Simulation summary

Compound; Symmetry; Case; Method; Remark; Result
ZrAuCu4; #216; neutral missing Zr atom (V_Zr), 24-site supercell; DFT (PBEsol); -; electronic DOS in a window of about ±0.4 eV centered on the Fermi energy 0.470 states/eV per atom
BaAgAsTe3; #11; (110) facet, t_film = 11.6 Å; hybrid DFT (HSE06); -; EA 3.0 eV
Pt2SSe3; #156; neutral S self-interstitial (S_i), 24-atom supercell, referenced to the pure elements; optB88-vdW; doubtful: it includes the strain energy of another functional's geometry; defect formation energy 1.9 eV
Ba3Au8Sn3; #2; Al on the Sn site (Al_Sn) (5-fold site), 1 out of 6; hybrid DFT (HSE06); -; energy of substitution -0.1 eV